According to optB88-vdW//rev-vdW-DF2, the splitting of cyclo[CCH2CHCHCHCH2CH2CH] into cyclo[CCHCH2CH2CHCHCHCH] and atomic hydrogen on silicon-terminated IrSi(011) (all species adsorbed, axes b < a < c) (remark: not checked against measurements) has a reaction energy relative to isolated adsorbed species, without coadsorbate interactions of 0.19 eV.

At the optB88-vdW//rev-vdW-DF2 level, the reaction Rh(Me-amd)* + H* → Rh* + HMe-amd* on Al/Rh-terminated RhAl(110) (HMe-amd: N,N'-dimethylacetamidine, Me-amd: N,N'-dimethylacetamidinate) (remark: this method puts whole depositions too far uphill) shows a reaction energy relative to isolated adsorbed species, without coadsorbate interactions of 0.37 eV.

At the optB88-vdW//r2SCAN+rVV10 level, the reaction O-H* + Ru(PhEt)(Et-chd) → O-Ru(PhEt)(Et-chd·H)* (Ru(PhEt)(Et-chd) = (1-ethyl-1,4-cyclohexadiene)(ethylbenzene)ruthenium) at a full inhibitor layer of acetic acid (bound by AcOH + OH* → C2H3O2* + H2O; 3.4 per nm²) on amorphous SiO2 surface bearing 4.1 OH groups per nm² (supercell area of 1.45 nm²) (remark: not checked against measurements; a spectator ligand has slipped on or left its metal; one patch of a glass that a learned potential made; the slab has a lower form) shows a reaction energy to the adsorbed products, relative to the separated reactants of 0.85 eV.

At the rev-vdW-DF2 on r2SCAN+rVV10 geometries level, the reaction Si-CH3 + HF → Si-F + CH4 of one molecule with one Si-CH3 bond in Si27C18O45H54 model of organosilicate glass (SiCOH) with a methyl-to-silicon ratio of 2:3 (representative scissile bond of 1.83 Å, attacked Si center bearing 3 O and 1 C, departing C bearing 3 H and 1 Si, angled 108°, 111° and 113° from that bond) (remark: the same calculation in r2SCAN+rVV10 missed its lab check on reaction energies; the glass is a bond-switching model) shows a reaction energy E_rxn (w.r.t. the isolated molecule and bare glass, by-product outgassed, negative if downhill) of -1.48 eV.

At the r2SCAN+rVV10//rev-vdW-DF2 level, the elementary reaction Si2H6* → SiH3SiH2* + H* on Si-terminated MoSi2(112) (tetragonal phase) at a preadsorbed Si coverage of 16.9 nm⁻² (A = 1.24 nm²) (remark: not checked against measurements; the surface itself rearranges; the layer rearranges into a lower form than its reference; the layer has a lower arrangement that the search missed) shows a reaction energy relative to isolated adsorbed species, without coadsorbate interactions of -1.56 eV.

According to ωB97M-V//r2SCAN+rVV10, the reaction Si-H* + B2H6 → Si-B2H5* + H2 on Si(110):H with one Si–H bond per top-layer atom (supercell area of 1.25 nm²) (remark: not checked against measurements) has a ΔE_rxn (separated reactants → separated products) of 0.15 eV.

According to optB88-vdW//rev-vdW-DF2, CO* → C* + O* on the Si-terminated (10-12) surface of TaSi2 (remark: not checked against measurements; the surface itself rearranges) has a reaction energy relative to isolated adsorbed species, without coadsorbate interactions of -1.10 eV.

According to RPBE//rev-vdW-DF2, loss of one H atom from adsorbed CH2NH2 to the surface, forming CHNH2* and H*, on Si-terminated NiSi2(111) (remark: not checked against measurements) has a reaction energy relative to isolated adsorbed species, without coadsorbate interactions of 0.71 eV.